- CoRh4Zn2Ge (P4/mmm): r2SCAN meta-GGA magnetization M 0.42 μB per atom
- Zr5NbMn6 (Immm): r2SCAN meta-GGA magnetization M 1.29 μB per atom
- LaCeO2Se (P3m1): r2SCAN meta-GGA magnetization M 0.20 μB per atom
- Eu2Cu(SO4)2(OH)4 (P21/c): r2SCAN meta-GGA magnetization M 0.62 μB per atom
- Y5In (Amm2): r2SCAN meta-GGA magnetization M 0.00 μB per atom
- CrPd9Sb2 (P4/mmm): r2SCAN meta-GGA magnetization M 0.00 μB per atom
- ordered Sr1.5Ca0.5Ni (C2/m): r2SCAN+rVV10 magnetization M 0.03 μB per atom
- Li4CrTaO6 (C2): r2SCAN+U magnetization M 0.00 μB per atom
- W2Cr3Si (R-3m): r2SCAN meta-GGA magnetization M 0.02 μB per atom
- Tl3MnCr3Se8 (R-3m): r2SCAN meta-GGA magnetization M 0.81 μB per atom
- Rb2NaFeO3 (Cmme): r2SCAN+U magnetization M 0.00 μB per atom
- CrPdPt2 (P4/mmm): r2SCAN meta-GGA magnetization M 0.00 μB per atom
- C30H30Gd2N2O16 (P-1): r2SCAN+rVV10 magnetization M 0.09 μB per atom
- CaCoHf2N4 (Cmcm): r2SCAN meta-GGA magnetization M 0.00 μB per atom
- K2NpI4Cl2 (C2/m): r2SCAN+rVV10 magnetization M 0.00 μB per atom
- Mn2PdTe4 (C2/m): r2SCAN meta-GGA magnetization M 0.00 μB per atom
- CsCrPuO6 (Imma): r2SCAN+U magnetization M 0.33 μB per atom
- CrPt2Cu (Pmmm): r2SCAN meta-GGA magnetization M 0.00 μB per atom
- C9H13EuN4O9 (P-1): r2SCAN+rVV10 magnetization M 0.17 μB per atom
- CsTl2NpBr8 (P2/m): r2SCAN+U magnetization M 0.17 μB per atom
- Ti2FeGa2 (I41/amd): r2SCAN meta-GGA magnetization M 0.01 μB per atom
- NaBeVS3 (Cmcm): r2SCAN meta-GGA magnetization M 0.00 μB per atom
- tolbachite (CuCl2) (C2/m): r2SCAN+rVV10 magnetization M 0.00 μB per atom
- Hf4CoCu3 (Pmm2): r2SCAN meta-GGA magnetization M 0.00 μB per atom